With PET-OMAD-S (machine-learned potential), we obtain for Nb2HfCN2 in P3m1 a volume of 11.0 A^3/atom. With PBEsol, we obtain for barium zirconium titanium oxide (Ba2ZrTiO6) in Fm-3m (ε_biax = +1.5% in the (001) plane) a volume of 13.9 A^3/atom.